When the reaction Ga(en)* + 3 F* → Ga vacancy + GaF3(en)(g) (en = ethylenediamine) at a top Ga atom (originally bonded to 5 F) on five-coordinate site of GaF3(01-12) (2.01 nm² cell) is calculated with rev-vdW-DF2//r²SCAN+rVV10 (remark: not checked against measurements), the desorption energy of the etch product is 4.96 eV.
We ran ωB97M-V//r²SCAN+rVV10 on the reaction Hf(Me2amd)3* + F* → Hf vacancy + HfF(Me2amd)3(g) (Me2amd = N,N'-dimethylacetamidinate) at a top Hf atom (originally bonded to 6 F) on HfF4(-111) (1.78 nm² cell) (remark: not checked against measurements; a state may be metastable) and found that its desorption energy of the etch product is 3.55 eV.